| Formula | Case | Theory | Remark | Result |
|---|---|---|---|---|
| oxygen interstitial close to the amorphous HfO2/amorphous InGaZn4O7 interface | on the a-InGaZn4O7 side, 1.0 Å from interface 2, bonds: 2 O at charge +2, 2 Hf and 1 Zn at charge -2 | TASK | one site in one model; a metastable level in HSE06; the glass itself may hold the carrier; includes a wider rearrangement of the stack; not converged with the cell's size; its depth differs with its charge; the same calculation in HSE06 missed its lab check | thermodynamic charge-state transition energy (-1/-2) measured from the valence band top of amorphous InGaZn4O7 0.81 eV |
| interstitial F near the interface of amorphous Al2O3 on amorphous InGaZn4O7 | 0.1 Å into the amorphous Al2O3 from interface 1, bonded to 1 Al + 1 Zn at charge +1, bonded to 2 Al at charge -1 | HSE06 | one site in one model; a metastable level; the glass itself may hold the carrier; includes a wider rearrangement of the stack; involves a charge at which the stack's own anions bond to each other; the defect moves or rebonds away from this site; not converged with the cell's size; this method missed its lab check | thermodynamic charge-state transition energy (+1/0) measured from the valence band top of amorphous InGaZn4O7 0.94 eV; (+1/0) charge transition level below the CBM of amorphous InGaZn4O7 1.54 eV; thermodynamic charge-state transition energy (+1/0) measured from the valence band top of amorphous Al2O3 0.79 eV; (+1/0) charge transition level below the CBM of amorphous Al2O3 4.64 eV |